Computed values

Calculations on the (11-20) AgCuF6 surface [R-3] (7.9 Å thick) with HSE06 yield an ionization energy of 10.22 eV.

Calculations on a sheet of Mo2S3Se [Pmc21] (1 layer) with r2SCAN+D3(BJ) (remark: doubtful) yield an ionization energy of 6.19 eV.

With PBEsol, we obtain for a neutral Te vacancy (next to 3 Sn) in a sheet of SnZnTe2 (36-atom cell) (remark: doubtful) an ionization energy of 5.34 eV.

Calculations on the (100) surface of NaAlI4 [I-4] (14.3 Å film) with LDA yield an ionization energy of 6.64 eV.